Computed values

An O atom (neighbours Ga at 1.94 Å (which has 5 O), In at 2.05 Å (6 O), In at 2.09 Å (6 O)) in amorphous InGaO_x (In/Ga = 3/1) (defect-free, quenched sample 7) was studied in r2SCAN (remark: not checked against measurements; a learned potential made the glass), where its initial-state O 1s binding-energy shift (relative to its element's mean in the defect-free film) equals -0.31 eV.
Within r2SCAN, an O atom (bonded to 1 Ga and 3 Zn; 2.92 Å from the defect) at an O vacancy (charge +2; the missing O was bonded to 3 In and 1 Zn; nearest metals Zn at 2.0 Å, In at 2.2 Å, In at 2.6 Å, Zn at 2.8 Å and In at 3.2 Å) in amorphous In-Ga-Zn-O (In:Ga:Zn = 2:1:2) (remark: not checked against measurements; a learned potential made the glass; without the cell's charged background, about 0.2 eV higher per unit of positive charge; with the core hole its sign may differ) is found to have an initial-state O 1s binding-energy shift (relative to its element's mean in the defect-free film) of 0.17 eV and an initial-state O 1s binding-energy shift (relative to the same atom without the defect) of 0.29 eV.
An O atom (bonded to 1 In and 3 Zn; 2.90 Å from the defect) at an O vacancy with one H 2.7 Å away (charge -1; as H on metal; the missing O was bonded to 1 In and 3 Zn; the metals nearest to the vacant site are In at 1.4 Å, Zn at 2.2 Å, Zn at 2.4 Å, Zn at 3.0 Å and In at 3.2 Å) in amorphous InGaZnO4 was studied in r2SCAN (remark: not checked against measurements; a learned potential made the glass; metals trap two of the electrons, and in HSE06 such forms are almost never as stable as charge +1; includes a lasting rearrangement of the glass; without the cell's charged background, about 0.2 eV higher per unit of positive charge; with the core hole its sign may differ), where its initial-state O 1s binding-energy shift (relative to its element's mean in the defect-free film) equals -0.05 eV and its initial-state O 1s binding-energy shift (relative to the same atom without the defect) equals -0.08 eV.
An O atom (bonded to 4 In; 3.62 Å from the defect) at interstitial H (charge -1; as H on metal; nearest metals Zn at 1.8 Å, In at 2.0 Å, In at 3.3 Å, In at 3.3 Å and In at 3.4 Å) in amorphous InZnO_x (In/Zn = 5/1) was studied in r2SCAN (remark: not checked against measurements; a learned potential made the glass; usually not the lowest form at this charge; without the cell's charged background, about 0.2 eV higher per unit of positive charge; with the core hole its sign may differ), where its initial-state O 1s binding-energy shift (relative to its element's mean in the defect-free film) equals 0.19 eV and its initial-state O 1s binding-energy shift (relative to the same atom without the defect) equals -0.01 eV.
Within r2SCAN, an O atom (bonded to 1 In and 2 Ga; 2.70 Å from the defect) at an O vacancy holding one H (charge +1; as H on metal; the missing O was bonded to 1 In and 2 Ga; nearest metals Ga at 1.7 Å, Ga at 1.8 Å, In at 2.6 Å, Ga at 3.3 Å and In at 3.7 Å) in amorphous InGaO_x (In/Ga = 1/5) (remark: not checked against measurements; a learned potential made the glass; without the cell's charged background, about 0.2 eV higher per unit of positive charge; with the core hole its sign may differ) is found to have an initial-state O 1s binding-energy shift (relative to its element's mean in the defect-free film) of -0.44 eV and an initial-state O 1s binding-energy shift (relative to the same atom without the defect) of -0.01 eV.
Within r2SCAN, an O atom (bonded to 3 Ga; 3.32 Å from the defect) at an O vacancy with one H 2.3 Å away (charge -1; as H on metal; the missing O was bonded to 3 Ga; the metals nearest to the vacant site are Ga at 1.0 Å, Ga at 1.7 Å, Ga at 3.0 Å, Ga at 3.5 Å and Ga at 3.6 Å) in amorphous Ga2O3 (remark: not checked against measurements; a learned potential made the glass; metals trap two of the electrons; includes a lasting rearrangement of the glass; without the cell's charged background, about 0.2 eV higher per unit of positive charge; with the core hole its sign may differ) is found to have an initial-state O 1s binding-energy shift (relative to its element's mean in the defect-free film) of -0.15 eV and an initial-state O 1s binding-energy shift (relative to the same atom without the defect) of 0.05 eV.
An O atom (bonded to 2 In and 2 Zn; 2.91 Å from the defect) at interstitial H (charge +1; as a hydroxyl; nearest metals Zn at 2.2 Å, Zn at 2.4 Å, Zn at 2.6 Å, Zn at 2.7 Å and In at 2.8 Å) in amorphous In-Zn oxide (In:Zn = 1:5) was studied in r2SCAN (remark: not checked against measurements; a learned potential made the glass; without the cell's charged background, about 0.2 eV higher per unit of positive charge; with the core hole its sign may differ), where its initial-state O 1s binding-energy shift (relative to its element's mean in the defect-free film) equals -0.21 eV and its initial-state O 1s binding-energy shift (relative to the same atom without the defect) equals -0.03 eV.
Within r2SCAN, an O atom (bonded to 3 In and 1 Zn; 3.28 Å from the defect) at an O vacancy (charge 0; the missing O was bonded to 2 In, 1 Ga and 1 Zn; nearest metals In at 2.3 Å, In at 2.4 Å, Zn at 2.5 Å, Ga at 3.0 Å and Zn at 3.2 Å) in amorphous In-Ga-Zn-O (In:Ga:Zn = 2:1:3) (remark: not checked against measurements; a learned potential made the glass; with the core hole its sign may differ) is found to have an initial-state O 1s binding-energy shift (relative to its element's mean in the defect-free film) of 0.01 eV and an initial-state O 1s binding-energy shift (relative to the same atom without the defect) of 0.15 eV.
An O atom (bonded to 2 In and 2 Zn; 3.49 Å from the defect) at an O vacancy (charge +2; the missing O was bonded to 3 In; nearest metals In at 2.5 Å, In at 2.6 Å, In at 3.0 Å, Zn at 3.2 Å and Zn at 3.4 Å) in amorphous In-Ga-Zn-O (In:Ga:Zn = 3:1:2) was studied in r2SCAN (remark: not checked against measurements; a learned potential made the glass; without the cell's charged background, about 0.2 eV higher per unit of positive charge; with the core hole its sign may differ), where its initial-state O 1s binding-energy shift (relative to its element's mean in the defect-free film) equals 0.48 eV and its initial-state O 1s binding-energy shift (relative to the same atom without the defect) equals 0.13 eV.
Within r2SCAN, an O atom (bonded to 2 Ga and 1 Zn; 2.82 Å from the defect) at an O vacancy (charge 0; the missing O was bonded to 1 Ga and 3 Zn; nearest metals Ga at 1.4 Å, Zn at 1.6 Å, Zn at 2.2 Å, Zn at 2.3 Å and Zn at 3.2 Å) in amorphous GaZnO_x (Ga/Zn = 1/2) (remark: not checked against measurements; a learned potential made the glass; with the core hole its sign may differ) is found to have an initial-state O 1s binding-energy shift (relative to its element's mean in the defect-free film) of 0.02 eV and an initial-state O 1s binding-energy shift (relative to the same atom without the defect) of -0.16 eV.
Within r2SCAN, an O atom (bonded to 1 In and 2 Ga; 2.85 Å from the defect) at interstitial H (charge -1; as H on metal; nearest metals Ga at 1.6 Å, Ga at 2.1 Å, In at 3.1 Å, Ga at 3.3 Å and Ga at 3.4 Å) in amorphous In-Ga-Zn-O (In:Ga:Zn = 1:4:1) (remark: not checked against measurements; a learned potential made the glass; usually not the lowest form at this charge; includes a lasting rearrangement of the glass; without the cell's charged background, about 0.2 eV higher per unit of positive charge; with the core hole its sign may differ) is found to have an initial-state O 1s binding-energy shift (relative to its element's mean in the defect-free film) of 0.39 eV and an initial-state O 1s binding-energy shift (relative to the same atom without the defect) of 0.09 eV.
An O atom (bonded to 3 Ga; 3.12 Å from the defect) at an O vacancy holding two H (charge +2; as one H on metal and a hydroxyl; the missing O was bonded to 2 Ga and 1 Zn; nearest metals Ga at 1.8 Å, Ga at 2.1 Å, Zn at 2.5 Å, Ga at 2.9 Å and Ga at 3.1 Å) in amorphous GaZnO_x (Ga/Zn = 5/1) was studied in r2SCAN (remark: not checked against measurements; a learned potential made the glass; without the cell's charged background, about 0.2 eV higher per unit of positive charge; with the core hole its sign may differ), where its initial-state O 1s binding-energy shift (relative to its element's mean in the defect-free film) equals 1.04 eV and its initial-state O 1s binding-energy shift (relative to the same atom without the defect) equals 0.27 eV.
An O atom (bonded to 2 In and 2 Ga; 3.76 Å from the defect) at interstitial H (charge +1; as a hydroxyl; nearest metals Ga at 2.3 Å, Ga at 2.4 Å, In at 2.8 Å, Ga at 3.0 Å and Ga at 3.0 Å) in amorphous InGaO_x (In/Ga = 1/2) was studied in r2SCAN (remark: not checked against measurements; a learned potential made the glass; without the cell's charged background, about 0.2 eV higher per unit of positive charge; with the core hole its sign may differ), where its initial-state O 1s binding-energy shift (relative to its element's mean in the defect-free film) equals -0.08 eV and its initial-state O 1s binding-energy shift (relative to the same atom without the defect) equals 0.19 eV.
Within r2SCAN, an O atom (bonded to 3 In and 1 Zn; 3.00 Å from the defect) at an O vacancy (charge 0; the missing O was bonded to 3 In; nearest metals In at 2.0 Å, In at 2.3 Å, In at 2.6 Å, Zn at 3.2 Å and Zn at 3.3 Å) in amorphous InZnO_x (In/Zn = 1/1) (remark: not checked against measurements; a learned potential made the glass; it may ionize in a larger cell; with the core hole its sign may differ) is found to have an initial-state O 1s binding-energy shift (relative to its element's mean in the defect-free film) of 0.39 eV and an initial-state O 1s binding-energy shift (relative to the same atom without the defect) of 0.47 eV.
An O atom (bonded to 3 Ga; 3.46 Å from the defect) at interstitial H (charge -1; as a hydroxyl; nearest metals Ga at 2.3 Å, Ga at 2.4 Å, In at 2.7 Å, In at 2.8 Å and In at 3.0 Å) in amorphous In-Ga-Zn-O (In:Ga:Zn = 2:3:1) was studied in r2SCAN (remark: not checked against measurements; a learned potential made the glass; metals trap two of the electrons, and in HSE06 such forms are almost never as stable as charge +1; includes a lasting rearrangement of the glass; without the cell's charged background, about 0.2 eV higher per unit of positive charge; with the core hole its sign may differ), where its initial-state O 1s binding-energy shift (relative to its element's mean in the defect-free film) equals 0.23 eV and its initial-state O 1s binding-energy shift (relative to the same atom without the defect) equals 0.25 eV.
An O atom (bonded to 2 In and 1 Zn; 3.82 Å from the defect) at an O vacancy (charge 0; the missing O was bonded to 3 In and 1 Zn; nearest metals In at 2.0 Å, In at 2.1 Å, Zn at 2.5 Å, In at 2.7 Å and Zn at 2.9 Å) in amorphous In-Ga-Zn-O (In:Ga:Zn = 3:1:1) was studied in r2SCAN (remark: not checked against measurements; a learned potential made the glass; it may ionize in a larger cell; with the core hole its sign may differ), where its initial-state O 1s binding-energy shift (relative to its element's mean in the defect-free film) equals 0.47 eV and its initial-state O 1s binding-energy shift (relative to the same atom without the defect) equals 0.14 eV.
An O atom (bonded to 4 In; 3.67 Å from the defect) at interstitial H (charge -1; as H on metal; nearest metals Zn at 1.8 Å, In at 2.0 Å, In at 2.1 Å, Zn at 2.9 Å and Zn at 2.9 Å) in amorphous InZnO_x (In/Zn = 1/2) was studied in r2SCAN (remark: not checked against measurements; a learned potential made the glass; usually not the lowest form at this charge; includes a lasting rearrangement of the glass; without the cell's charged background, about 0.2 eV higher per unit of positive charge; with the core hole its sign may differ), where its initial-state O 1s binding-energy shift (relative to its element's mean in the defect-free film) equals -0.12 eV and its initial-state O 1s binding-energy shift (relative to the same atom without the defect) equals -0.03 eV.
An O atom (bonded to 2 Ga and 1 Zn; 3.02 Å from the defect) at an O vacancy (charge 0; the missing O was bonded to 1 Ga and 3 Zn; nearest metals Zn at 1.2 Å, Ga at 1.4 Å, Zn at 3.0 Å, Zn at 3.2 Å and Ga at 3.2 Å) in amorphous In-Ga-Zn oxide (In:Ga:Zn = 1:3:2) was studied in r2SCAN (remark: not checked against measurements; a learned potential made the glass; includes a lasting rearrangement of the glass; with the core hole its sign may differ), where its initial-state O 1s binding-energy shift (relative to its element's mean in the defect-free film) equals -1.08 eV and its initial-state O 1s binding-energy shift (relative to the same atom without the defect) equals -0.48 eV.
Within r2SCAN, an O atom (bonded to 2 In and 2 Ga; 2.78 Å from the defect) at interstitial H (charge +1; as a hydroxyl; nearest metals In at 2.5 Å, Ga at 2.6 Å, In at 2.6 Å, Ga at 2.8 Å and In at 2.8 Å) in amorphous InGaO_x (In/Ga = 2/1) (remark: not checked against measurements; a learned potential made the glass; without the cell's charged background, about 0.2 eV higher per unit of positive charge; with the core hole its sign may differ) is found to have an initial-state O 1s binding-energy shift (relative to its element's mean in the defect-free film) of 0.40 eV and an initial-state O 1s binding-energy shift (relative to the same atom without the defect) of -0.01 eV.
Within r2SCAN, an O atom (bonded to 2 In and 2 Zn; 3.92 Å from the defect) at two interstitial H from a split H2 (charge 0; as one H on metal and a hydroxyl; the metals nearest to either H are Zn at 1.8 Å, In at 2.0 Å, Zn at 2.5 Å, In at 2.6 Å and In at 2.6 Å) in amorphous In-Zn oxide (In:Zn = 2:1) (remark: not checked against measurements; a learned potential made the glass; with the core hole its sign may differ) is found to have an initial-state O 1s binding-energy shift (relative to its element's mean in the defect-free film) of -0.16 eV and an initial-state O 1s binding-energy shift (relative to the same atom without the defect) of 0.02 eV.
An O atom (bonded to 1 In, 1 Ga and 1 Zn; 3.35 Å from the defect) at an O vacancy holding one H (charge +1; as H on metal; the missing O was bonded to 3 In and 1 Zn; nearest metals In at 2.2 Å, In at 2.3 Å, Zn at 2.5 Å, In at 2.6 Å and Ga at 3.3 Å) in amorphous In-Ga-Zn-O (In:Ga:Zn = 4:1:1) was studied in r2SCAN (remark: not checked against measurements; a learned potential made the glass; without the cell's charged background, about 0.2 eV higher per unit of positive charge; with the core hole its sign may differ), where its initial-state O 1s binding-energy shift (relative to its element's mean in the defect-free film) equals 0.53 eV and its initial-state O 1s binding-energy shift (relative to the same atom without the defect) equals 0.24 eV.
Within r2SCAN, an O atom (bonded to 2 Ga and 2 Zn; 2.98 Å from the defect) at an O vacancy holding one H (charge +1; as H on metal; the missing O was bonded to 2 Ga and 1 Zn; nearest metals Ga at 1.8 Å, Zn at 2.0 Å, Ga at 3.1 Å, Ga at 3.5 Å and Zn at 3.6 Å) in amorphous GaZnO_x (Ga/Zn = 1/1) (remark: not checked against measurements; a learned potential made the glass; without the cell's charged background, about 0.2 eV higher per unit of positive charge; with the core hole its sign may differ) is found to have an initial-state O 1s binding-energy shift (relative to its element's mean in the defect-free film) of 0.13 eV and an initial-state O 1s binding-energy shift (relative to the same atom without the defect) of 0.09 eV.
An O atom (bonded to 3 In and 1 Zn; 2.68 Å from the defect) at an O vacancy with one H 3.7 Å away (charge +1; as H on metal; the missing O was bonded to 3 In and 1 Zn; the metals nearest to the vacant site are Zn at 1.6 Å, In at 2.1 Å, In at 2.6 Å, Zn at 3.0 Å and In at 3.0 Å) in amorphous In-Ga-Zn-O (In:Ga:Zn = 5:1:3) was studied in r2SCAN (remark: not checked against measurements; a learned potential made the glass; without the cell's charged background, about 0.2 eV higher per unit of positive charge; with the core hole its sign may differ), where its initial-state O 1s binding-energy shift (relative to its element's mean in the defect-free film) equals 0.09 eV and its initial-state O 1s binding-energy shift (relative to the same atom without the defect) equals -0.07 eV.
Within r2SCAN, an O atom (bonded to 1 Ga and 2 Zn; to 1 Ga and 3 Zn without the defect; 2.72 Å from the defect) at an O vacancy holding one H (charge -1; as H on metal; the missing O was bonded to 1 Ga and 3 Zn; nearest metals Zn at 1.7 Å, Ga at 1.8 Å, Zn at 2.1 Å, Zn at 2.1 Å and Ga at 3.4 Å) in amorphous In-Ga-Zn-O (In:Ga:Zn = 1:3:6) (remark: not checked against measurements; a learned potential made the glass; it may ionize in a larger cell; metals trap two of the electrons, and in HSE06 such forms are almost never as stable as charge +1; without the cell's charged background, about 0.2 eV higher per unit of positive charge; with the core hole its sign may differ) is found to have an initial-state O 1s binding-energy shift (relative to its element's mean in the defect-free film) of -0.34 eV and an initial-state O 1s binding-energy shift (relative to the same atom without the defect) of -0.41 eV.
An O atom (bonded to 1 Ga and 2 Zn; to 1 Ga and 3 Zn without the defect; 2.61 Å from the defect) at interstitial H (charge -1; as H on metal; nearest metals Zn at 1.6 Å, In at 1.9 Å, In at 2.8 Å, Ga at 3.1 Å and In at 3.4 Å) in amorphous In-Ga-Zn-O (In:Ga:Zn = 3:2:1) was studied in r2SCAN (remark: not checked against measurements; a learned potential made the glass; usually not the lowest form at this charge; includes a lasting rearrangement of the glass; without the cell's charged background, about 0.2 eV higher per unit of positive charge; with the core hole its sign may differ), where its initial-state O 1s binding-energy shift (relative to its element's mean in the defect-free film) equals -0.89 eV and its initial-state O 1s binding-energy shift (relative to the same atom without the defect) equals -0.57 eV.
An O atom (bonded to 1 In, 1 Ga and 1 Zn; 2.78 Å from the defect) at an O vacancy holding two H (charge +2; as one H on metal and a hydroxyl; the missing O was bonded to 2 Ga and 1 Zn; nearest metals Ga at 1.6 Å, Zn at 2.7 Å, Ga at 2.8 Å, Ga at 2.8 Å and Ga at 3.1 Å) in amorphous In-Ga-Zn-O (In:Ga:Zn = 1:2:1) was studied in r2SCAN (remark: not checked against measurements; a learned potential made the glass; without the cell's charged background, about 0.2 eV higher per unit of positive charge; with the core hole its sign may differ), where its initial-state O 1s binding-energy shift (relative to its element's mean in the defect-free film) equals -0.17 eV and its initial-state O 1s binding-energy shift (relative to the same atom without the defect) equals 0.17 eV.